When the reaction SiH2I2(g) → SiH2I* + I* (dissociative adsorption) at two neighbouring rebonded atoms at a step's foot (bare Si and bare Si) on otherwise hydrogen-covered silicon (001)-(2×1) surface with SB steps in the rebonded configuration (4.73 nm² surface cell) is calculated with r2SCAN+rVV10, the transition-state interatomic distance of the Si–Si bond made in the reaction is 3.41 Å, the TS distance between the I and Si atoms that become bonded is 2.75 Å, the R(Si-I) in the transition-state geometry, bond broken is 2.56 Å and the lower bound on the imaginary vibrational wavenumber of the transition state is 65 cm^-1.